Calculated properties

When the reaction La-O + H2O → La-OH + H-O of one molecule with one La-O bond in vitreous La2Si2O7 (one representative bond of length 2.51 Å between the attacked La (bound to 7 O) and the departing O (bound to 1 Si and 2 La, at 97° and 136° to the bond)) is calculated with transition-state theory on r2SCAN+rVV10 (remark: not checked against measurements; a learned potential made the glass; other bonds change too; may be several orders of magnitude too high; the search is unsure in glasses with a metal; no tunnelling or back reaction), the log10 of the rate constant in s⁻¹ (once the molecule is beside the bond, 25 °C) is 3.5 and the log10 of the rate per bond in s⁻¹ (in equilibrium with the gas at 1 bar, 25 °C) is 0.0.
When an O atom (bonded to 3 In; 3.96 Å from the defect) at interstitial H (charge -1; as a hydroxyl; nearest metals In at 2.3 Å, In at 2.6 Å, In at 2.7 Å, In at 2.8 Å and In at 3.0 Å) in amorphous-phase In2O3 is calculated with DFT (r2SCAN) (remark: not checked against measurements; a learned potential made the glass; it may ionize in a larger cell; metals trap two of the electrons, and in HSE06 such forms are almost never as stable as charge +1; includes a lasting rearrangement of the glass; without the cell's charged background, about 0.2 eV higher per unit of positive charge; with the core hole its sign may differ), the initial-state O 1s binding-energy shift (relative to its element's mean in the defect-free film) is 0.24 eV and the initial-state O 1s binding-energy shift (relative to the same atom without the defect) is 0.32 eV.